crystal  symmetry  case  method  remark  result
cubic perovskite CsAuCl3  -  crystal structure from r2SCAN  LAK  without dispersion, so weakly bound layers or chains may lie too far apart  resistivity–mean free path product, constant-λ approximation 30.7 ×10⁻¹⁶ Ω m²
gaseous TiO(OH)⁻  -  triplet, anion of: hydroxooxotitanium  r2SCAN-D4//ωB97X-D3(BJ)  the singlet is spin-contaminated, so the true gap may differ much; a ground state's spin is unsure  singlet–triplet splitting ΔEST (singlet minus triplet, no ZPE) 0.01 eV
amorphous In-Ga-Zn oxide (In:Ga:Zn = 2:1:3)  -  In atom (with a share of the trapped electrons; neighbours O at 2.19, 2.31, 2.38 and 2.46 Å; nearest metal Zn at 3.14 Å; 3.68 Å from the defect) at interstitial H (charge -1; as a hydroxyl; nearest metals In at 2.5 Å, Zn at 2.7 Å, In at 2.8 Å, In at 2.8 Å and In at 3.1 Å)  DFT-r2SCAN  not checked against measurements; a learned potential made the glass; it may ionize in a larger cell; metals trap two of the electrons, and in HSE06 such forms are almost never as stable as charge +1; includes a lasting rearrangement of the glass; without the cell's charged background, about 0.2 eV higher per unit of positive charge; with the core hole its sign may differ  In 1s XPS binding energy shift (initial-state approximation) referenced to the mean of all In sites in the defect-free film 0.15 eV; defect-induced initial-state shift in the In 1s binding energy of the same atom -0.02 eV
the gas-phase dissociation RuCpCl → RuCl + Cp  -  -  CCSD(T)//ωB97X-D3(BJ)  not checked against measurements; some of this molecule's thresholds have a large triples correction  bond dissociation energy at 0 K 4.84 eV
Al substituting for Sc at the asymmetric 35.4° grain boundary (1 -4 1)/(-11 -4 5) (Σ27) in L12 Al3Sc  -  most favorable arrangement found at an antisite density of 1.88 nm⁻²  PBEsol + Landauer transport  the same calculation in r2SCAN missed its lab check on pure metals' clean boundaries; includes any change in the boundary's own structure  ΔγGB (specific resistance change from the clean GB) -0.059 fΩ m²
amorphous InGaZnO4 of low density (5.53 g/cm³)  -  O atom (neighbours Ga at 1.82 Å (which has 4 O), Ga at 1.89 Å (3 O), In at 2.06 Å (5 O); 3.01 Å from the defect) at an O vacancy (charge 0; the missing O was bonded to 2 In, 1 Ga and 1 Zn; nearest metals Ga at 1.4 Å, Zn at 1.6 Å, In at 2.5 Å, In at 2.9 Å and Ga at 3.1 Å)  DFT-r2SCAN  such values missed their lab check; a learned potential made the glass  oxygen-17 quadrupolar coupling C_Q 5.21 MHz; quadrupole asymmetry parameter η 0.38
cubic Rh  Fm-3m, cubic  Mo_{Rh}  DFT-r2SCAN  the same calculation in PBEsol missed its lab check  elastic dipole P, with Pij = P δij (positive for expansion of the host) 2.7 eV
dissociative electron attachment to gas-phase MnH(CO) yielding Mn(CO)⁻ + H  -  -  r2SCAN-D4//ωB97X-D3(BJ)  not checked against measurements  thermodynamic threshold energy at 0 K 2.18 eV
wurtzite AlN containing 16.7 at.% neodymium relative to total cations  -  stress-free, Al40Nd8N48 SQS supercell, one configuration  DFT-r2SCAN  not checked against measurements  unit-cell parameter a 3.242 Å; c-axis lattice parameter 5.163 Å
amorphous InGaZnO_x (In/Ga/Zn molar ratio 1/1/2)  -  sample 2, generated by quenching, no defect introduced  r2SCAN ΔSCF  such values missed their lab check; a learned potential made the glass  change in the average core-level separation Eb(O 1s) − Eb(In 3d) compared with the In2O3 crystal 0.18 eV; change in the average O 1s − Ga 2p binding energy difference relative to crystalline β-Ga2O3 -0.25 eV; change in the average core-level separation Eb(O 1s) − Eb(Zn 2p) compared with the ZnO crystal -0.33 eV
rutile TiO2 supercell (8 formula units) with 4 In and 4 Sb substituting for Ti atoms  -  lowest-energy configuration found, relaxed to zero stress, space group P-421m  r2SCAN+rVV10  not checked against measurements  Sb-site ECoN 6; Δr_max(Sb) from the ideal site 0.02 Å; Δr_max(O) from the ideal site 0.15 Å
w-AlN  -  v_{N}–H_{i}, charge 0, atom: Al with 1 H at 1.64 Å and 3 N at 1.89 to 1.91 Å, 1.6 Å from the defect  r2SCAN ΔSCF  such values missed their lab check, which had only other elements  Al 2p XPS chemical shift relative to the defect-free host 0.11 eV; initial-state term of ΔEB(Al 2p) (defective minus perfect crystal) 0.42 eV; core-hole screening component of the aluminum 2p XPS chemical shift vs. the defect-free crystal -0.31 eV